DFT results

- Cs2KCl3 [P-3m1]: r2SCAN+rVV10 shifted to the HSE06 gap onset of direct absorption at 1 per μm 6.33 eV, computed onset above band gap 0.04 eV, onset of direct absorption at 10 per μm 6.80 eV, direct absorption at 589 nm 0.00 per μm, efficiency of an ideal solar cell 0.5 μm thick by direct absorption 0.0 %